compound	system	functional	remark	electric quadrupole coupling constant C_Q of the O-17 nucleus [MHz]
amorphous InGaZnO4	O atom (bonded to 2 Ga and 1 Zn; 2.67 Å from the defect) at an O vacancy (charge +2; the missing O was bonded to 1 Ga and 2 Zn; nearest metals Zn at 2.3 Å, Zn at 3.0 Å, Ga at 3.4 Å, Zn at 3.5 Å and Ga at 3.6 Å)	LAK on r2SCAN geometries	such values missed their lab check; a learned potential made the glass; includes a lasting rearrangement of the glass	4.78